Simulation summary

When the etch step (*O)3Si(OH) + H2O(g) → (*O)2Si(OH)2 + *OH (H2O breaking the Si-O back bond) on α-quartz SiO2(10-10) with 7.6 vicinal silanols per 100 Å² (cell area 1.31 nm²) is calculated with HSE06-D3(BJ)//r2SCAN+rVV10 (remark: not checked against measurements), the reactant adsorption energy (negative if bound) is -0.63 eV, the product energy relative to the separated reactants is 0.15 eV and the E(product) − E(separated reactants) at the best site found is -0.02 eV.